First-principles data

## tetragonal ZrO2, Nb on the Zr site, 1 in 8
HSEsol results
calculated widest band gap in the vicinity of the Fermi level: 3.278 eV
calculated HOMO-LUMO energy gap ΔEHL: 1.492 eV
net magnetic moment of the simulation cell (spin only): 1 μB
highest spin magnetic moment among all atomic sites: 0.769 μB
expt.: undoped ZrO2 (tetragonal, P42/nmc): band gap = 5.8 eV

## TiVI6 (space group P-31m), neutral I vacancy, 24-atom cell
PBE+D3(BJ) results
average DOS within approximately ±0.4 eV of the Fermi level: 0.701 states/eV per atom
spin polarization P close to the Fermi level: 49.27 %
net magnetic moment of the simulation cell (spin only): 7.998 μB
highest spin magnetic moment among all atomic sites: 2.315 μB

## tetragonal K2HgO2 (100) (space group #139), 3.9 Å film
DFT-PBEsol results
E_vac − E_VBM: 2.80 eV

## orthorhombic Y2Mn2AlSb (010) (space group #38), 7.9 Å film
DFT-r2SCAN results
magnetization M: 0.99 Bohr magnetons per atom